DFT results

Crystal; Symmetry; Method; Result
Sc₂Ge₅; Pmmn, orthorhombic; r2SCAN; "mean Bader effective charge Q_B of Sc 1.50 e; mean Bader effective charge Q_B of Ge -0.60 e"
CsGd(NH₂)₄; Cc, monoclinic; r2SCAN; "mean Bader effective charge Q_B of Cs 0.84 e; mean Bader effective charge Q_B of Gd 2.14 e; mean Bader effective charge Q_B of N -1.37 e; mean Bader effective charge Q_B of H 0.31 e"
Cr₂FeB₂; Immm, orthorhombic; r2SCAN; "mean Bader effective charge Q_B of Cr 0.88 e; mean Bader effective charge Q_B of Fe -0.10 e; mean Bader effective charge Q_B of B -0.83 e"
La₂Pd₅Zn₄; Fmmm, orthorhombic; r2SCAN; "mean Bader effective charge Q_B of La 1.61 e; mean Bader effective charge Q_B of Pd -0.73 e; mean Bader effective charge Q_B of Zn 0.11 e"